DFT results

r2SCAN gives TiAl3 in I4/mmm (D022 structure, in shear on (001) along [010], other stresses relaxed) a smallest titanium–aluminum separation at maximum stress between atoms that were neighbours at zero strain of 2.66 Å, a length of the longest original Ti–Al bond at the stress maximum of 3.34 Å, a shortest interatomic distance d(Al–Al) at the highest stress for pairs that were neighbours before straining of 2.66 Å and a max. Al-Al interatomic distance at max. stress (zero-strain neighbor list) of 3.28 Å.